DFT results

compound	system	method	remark	result
amorphous In-Ga oxide (In:Ga = 1:2)	O atom (of a hydroxyl; neighbours Ga at 1.83 Å (which has 4 O), In at 2.19 Å (6 O); H at 0.974 Å; 0.97 Å from the defect) at interstitial H (charge -1; as a hydroxyl; nearest metals Ga at 2.5 Å, In at 2.7 Å, Ga at 2.8 Å, Ga at 3.0 Å and In at 3.1 Å)	DFT (r2SCAN)	such values missed their lab check; a learned potential made the glass; metals trap two of the electrons, and in HSE06 such forms are almost never as stable as charge +1; the sign means little, as η is near 1	quadrupole coupling C_Q of ¹⁷O -6.72 MHz; field-gradient asymmetry η 0.92
amorphous indium zinc oxide with an atomic In:Zn ratio of 5:1	O atom (bonded to 3 In and 1 Zn; 3.99 Å from the defect) at interstitial H (charge -1; as H on metal; nearest metals In at 1.9 Å, In at 1.9 Å, In at 3.2 Å, In at 3.2 Å and In at 3.5 Å)	LAK on r²SCAN geometries	such values missed their lab check; a learned potential made the glass; usually not the lowest form at this charge; includes a lasting rearrangement of the glass; the sign means little, as η is near 1	quadrupole coupling C_Q of ¹⁷O -0.98 MHz
amorphous indium gallium oxide with an atomic In:Ga ratio of 1:1	O atom (bonded to 2 In and 1 Ga at 1.90 to 2.05 Å), defect-free, melt-quenched sample 7	HSE06 on r²SCAN geometries	such values missed their lab check; a learned potential made the glass	quadrupole coupling C_Q of ¹⁷O 2.20 MHz
amorphous gallium zinc oxide with an atomic Ga:Zn ratio of 5:1	O atom (bonded to 2 Ga and 1 Zn; 3.80 Å from the defect) at an O vacancy with one H 2.4 Å away (charge -1; as H on metal; the missing O was bonded to 2 Ga and 1 Zn; the metals nearest to the vacant site are Ga at 1.5 Å, Zn at 1.7 Å, Ga at 2.1 Å, Ga at 2.6 Å and Ga at 2.9 Å)	HSE06 on r²SCAN geometries	such values missed their lab check; a learned potential made the glass; metals trap two of the electrons	quadrupole coupling C_Q of ¹⁷O 5.39 MHz
non-crystalline In–Ga–Zn oxide with [In]:[Ga]:[Zn] = 1:3:2	O atom (neighbours Ga at 1.87 Å (which has 4 O), Ga at 1.89 Å (4 O), Zn at 2.10 Å (4 O); 2.52 Å from the defect) at an O vacancy with one H 3.9 Å away (charge -1; as H on metal; the missing O was bonded to 2 Ga and 1 Zn; the metals nearest to the vacant site are Zn at 1.2 Å, Ga at 1.8 Å, Ga at 2.2 Å, Zn at 3.1 Å and Zn at 3.6 Å)	LAK on r²SCAN geometries	such values missed their lab check; a learned potential made the glass; metals trap two of the electrons, and in HSE06 such forms are almost never as stable as charge +1; includes a lasting rearrangement of the glass	quadrupole coupling C_Q of ¹⁷O 5.94 MHz; field-gradient asymmetry η 0.73
a-InGaZnO₄ (cooling rate 270 K/ps)	O atom (bonded to 2 In and 1 Zn; 2.78 Å from the defect) at two interstitial H from a split H2 (charge 0; as one H on metal and a hydroxyl; the metals nearest to either H are Zn at 1.7 Å, In at 2.1 Å, Zn at 2.5 Å, Zn at 2.5 Å and In at 2.7 Å)	HSE06 on r²SCAN geometries	such values missed their lab check; a learned potential made the glass	quadrupole coupling C_Q of ¹⁷O 4.98 MHz
non-crystalline In–Ga–Zn oxide with [In]:[Ga]:[Zn] = 5:1:6	O atom (bonded to 4 Zn; 3.87 Å from the defect) at interstitial H (charge -1; as H on metal; nearest metals Zn at 1.6 Å, Zn at 1.7 Å, In at 3.1 Å, In at 3.4 Å and Zn at 3.4 Å)	HSE06 on r²SCAN geometries	such values missed their lab check; a learned potential made the glass; usually not the lowest form at this charge; includes a lasting rearrangement of the glass	quadrupole coupling C_Q of ¹⁷O 1.56 MHz
amorphous gallium zinc oxide with an atomic Ga:Zn ratio of 1:5	O atom (bonded to 1 Ga and 3 Zn; 3.39 Å from the defect) at interstitial H (charge -1; as a hydroxyl; nearest metals Zn at 2.5 Å, Zn at 2.5 Å, Zn at 3.3 Å, Zn at 3.4 Å and Zn at 3.6 Å)	DFT (r2SCAN)	such values missed their lab check; a learned potential made the glass; it may ionize in a larger cell; metals trap two of the electrons, and in HSE06 such forms are almost never as stable as charge +1	quadrupole coupling C_Q of ¹⁷O 4.12 MHz; field-gradient asymmetry η 0.52